Simulation summary

Formula & System & Theory & Remark & Result \\
\hline
otherwise clean GaSb(110) surface & reaction PH2* → PH* + H* (decomposition of an adsorbed fragment; the group's H moves to a surface Sb atom that is three or more bonds from its site, and its P atom bonds to a surface Ga atom that is two bonds from its site) at two bonded surface atoms (Ga-PH2 and Sb-H), surface supercell of 1.58 nm² & HSE06-D3(BJ)//r2SCAN+rVV10 & not checked against measurements; the surface rearranged as it relaxed & reaction energy, E(products) − E(reactants) 1.63 eV; reaction energy for forming the product at the most favorable site found 0.68 eV \\
dissociation of adsorbed N$_{2}$H$_{4}$ into 2 adsorbed NH$_{2}$ on Ru(10$\bar{1}$5) with 5.9 preadsorbed C$_{2}$H$_{5}$ per nm² & A = 1.35 nm² & optB88-vdW//rev-vdW-DF2 & not checked against measurements; the layer has a lower arrangement that the search missed; the search may have missed a lower arrangement of the layer & Δ$_{r}$E for separately adsorbed species -2.19 eV \\
HCOOH* → COOH* + H* on Rh(211) precovered with 2.8 CH$_{2}$CHCH$_{2}$/nm² & A = 1.07 nm² & optB88-vdW//rev-vdW-DF2 & not checked against measurements & Δ$_{r}$E for separately adsorbed species -0.56 eV \\
CF$_{2}$C(O)CHC(CF)O* → CC(O)CHC(CF$_{2}$)O* + F* on Al/Cu-terminated θ-CuAl$_{2}$(101) & - & RPBE//rev-vdW-DF2 & not checked against measurements & Δ$_{r}$E for separately adsorbed species -2.06 eV \\